r²SCAN+rVV10 predicts that the reaction Si-F + HF → Si-F + HF of one molecule with one Si-F bond in fluorosilicate glass (SiOF) with 7 atomic percent fluorine (model composition Si36F8O68) (at one 1.58 Å bond picked for a low transition state, with the attacked Si bonded to F at 1.58, O at 1.60, O at 1.61 and O at 1.61 Å, and the leaving F to Si at 1.58 Å, the 1st of 2 such) (remark: the glass is a bond-switching model) has a computed Eg (Γ point, unreacted cell without the molecule) of 6.45 eV, a computed supercell band gap at Γ with the unreacted molecule nearby of 6.45 eV, a computed Eg (Γ point, TS) of 6.41 eV and a computed Eg (supercell, Γ, product state) of 6.45 eV. scalar-relativistic Hartree-Fock predicts that a single gas-phase pair of neutral N and Ga atoms (lowest electronic state found, head-on collision, vs. center-of-mass energy) (remark: not checked against measurements) has a classical turning point at 3000 eV of 0.2354 angstrom. PBEsol (partly with r²SCAN force constants) + T-matrix and Boltzmann transport gives Bi on C's site in C [Fd-3m] (charge +1, no free-carrier scattering, 1e20 defects/cm³) (remark: the same calculation in r2SCAN missed its lab check on dopants that give free carriers; from a small supercell, whose images affect the defect strongly) a mean inverse phonon lifetime at 4 THz from the defect mass difference alone of 50 ns⁻¹, a mean inverse phonon lifetime at 6 THz from the defect mass difference alone of 1300 ns⁻¹, a mean inverse phonon lifetime at 8 THz from the defect mass difference alone of 160 ns⁻¹, a mean inverse phonon lifetime at 12 THz from the defect mass difference alone of 67 ns⁻¹, a mean inverse phonon lifetime at 16 THz from the defect mass difference alone of 53 ns⁻¹ and a mean inverse phonon lifetime at 24 THz from the defect mass difference alone of 80 ns⁻¹. ωB97M-V//PBE0-D3(BJ) gives the gas-phase reaction Se(iPr)2 → SeH(iPr) + propene (remark: not checked against measurements) a ΔH(298 K) of reaction of 87.6 kJ/mol, a ΔGr at 298 K and 1 bar of 31 kJ/mol, a ΔGr at 500 K and 1 bar of -9 kJ/mol and a ΔGr at 700 K and 1 bar of -49 kJ/mol.